Simulation summary

PBEsol on r2SCAN geometries gives an Ir-on-N substitution in V2N [P-31m, no. 162] (lowest-energy inequivalent site, rich limits bounded by the elemental phases or spontaneous vacancy formation, competing compounds not considered) (remark: not checked against measurements) a solution energy of Ir under V-rich conditions, relative to bulk Ir of 3.35 eV and a solution energy of Ir under N-rich conditions, relative to bulk Ir of 6.72 eV. r2SCAN predicts that La on Ta's site in TaN [P-62m] (the lowest of the inequivalent sites) (remark: not checked against measurements; may not be converged with the cell's size) has a La impurity formation energy, referenced to bulk La and bulk Ta of 1.98 eV. RPBE on rescaled r2SCAN geometries predicts that a Cl interstitial defect in ZrB2 [P6/mmm, no. 191] (energetically preferred site, Cl with 2 neighboring B, referenced to Cl2 gas) (remark: not checked against measurements) has a solution energy E_sol excluding zero-point energy of 11.09 eV and a zero-point-corrected dissolution energy (zero-point term from r²SCAN) of 11.17 eV. RPBE on r2SCAN geometries predicts that a Ge-on-Al substitution in AuAl2 [Fm-3m, no. 225] (chemical potentials bounded by the elemental phases or spontaneous vacancy formation, competing compounds not considered) (remark: not checked against measurements) has a solution energy of Ge under Au-rich conditions, relative to bulk Ge of 0.31 eV and a solution energy of Ge under Al-rich conditions, relative to bulk Ge of 0.94 eV. RPBE on r2SCAN geometries gives a Sb-on-Ta substitution in TaSi2 [P6222, no. 180] (remark: not checked against measurements) a Sb impurity formation energy, referenced to bulk Sb and bulk Ta of 5.69 eV. r2SCAN+rVV10 on r2SCAN geometries predicts that an extra Ir atom in borophosphosilicate glass with three B and two P to 14 Si (charge +1, Fermi level at mid-gap, mean over cells' lowest sites) (remark: not checked against measurements; the glass is a bond-switching model) has a solution energy relative to bulk Ir of 5.18 eV and an E_sol (ref. free Ir atom) of -2.39 eV. HSE06 on r2SCAN geometries gives an interstitial Pd impurity in hydrogenated silicon carbonitride dielectric (amorphous SiCN:H, [H] = 39 at.%) (defect charge 0, energetically preferred site of each cell, arithmetic mean over cells) (remark: not checked against measurements; the glass is a bond-switching model) an E_sol (ref. free Pd atom) of -2.41 eV. RPBE on r2SCAN geometries predicts that amorphous W64B20N16 with one added Sn atom (largest-void insertion with ionic relaxation, mean of the per-site values) (remark: not checked against measurements; a learned potential made the glass; an estimate, as the glass settled further at some sites) has a solution energy relative to bulk Sn of 1.86 eV. r2SCAN predicts that Be on Ru's site in Ru [P63/mmc] (remark: not checked against measurements) has a solution energy of Be relative to bulk Be of 0.49 eV. HSE06 on r2SCAN geometries gives a single La impurity in porous organosilicate glass (SiCOH) with methyl groups numbering two-thirds of the Si atoms (charge q = +2, EF − E_VBM = Eg/2, mean of the per-cell minimum-energy sites) (remark: not checked against measurements; the glass is a bond-switching model) an E_sol (ref. free La atom) of -3.61 eV. RPBE on rescaled r2SCAN geometries predicts that iodine trapped by the aluminum vacancy in RhAl [Pm-3m, no. 221] (I coordinated by 8 Rh and 6 Al, vacancy formation energy included, I from HI releasing H2, removed Al referenced to elemental Al) (remark: not checked against measurements) has a solution energy E_sol excluding zero-point energy of 6.50 eV and a zero-point-corrected dissolution energy (zero-point term from r²SCAN) of 6.52 eV. optB86b-vdW on r2SCAN geometries gives a Na-on-Al substitution in NbAl3 [I4/mmm, no. 139] (lowest-energy inequivalent site) (remark: not checked against measurements) a Na impurity formation energy, referenced to bulk Na and bulk Al of 2.44 eV. RPBE on r2SCAN geometries predicts that a Pt-on-N substitution in VN [P-6m2, no. 187] (chemical potentials bounded by the elemental phases or spontaneous vacancy formation, competing compounds not considered) (remark: not checked against measurements; may not be converged with the cell's size) has a solution energy of Pt under V-rich conditions, relative to bulk Pt of 6.89 eV and a solution energy of Pt under N-rich conditions, relative to bulk Pt of 8.84 eV. r2SCAN+rVV10 on r2SCAN geometries gives an extra Rh atom in amorphous SiO2 with one OH group per six Si (charge q = +2, EF − E_VBM = Eg/2, mean of the per-cell minimum-energy sites) (remark: not checked against measurements; the glass is a bond-switching model) a solution energy relative to bulk Rh of 5.23 eV and an E_sol (ref. free Rh atom) of -0.56 eV. RPBE on r2SCAN geometries predicts that Bi on Al's site in Al [Fm-3m] (remark: not checked against measurements) has a solution energy of Bi relative to bulk Bi of 1.83 eV. PBEsol on rescaled r2SCAN geometries predicts that O trapped at a vacancy of N in ZrN [Fm-3m] (O next to 6 Zr, including the vacancy's formation, O taken from O2 gas, removed N referred to the pure element) (remark: not checked against measurements) has a solution energy E_sol excluding zero-point energy of -1.38 eV and a zero-point-corrected dissolution energy (zero-point term from r²SCAN) of -1.37 eV.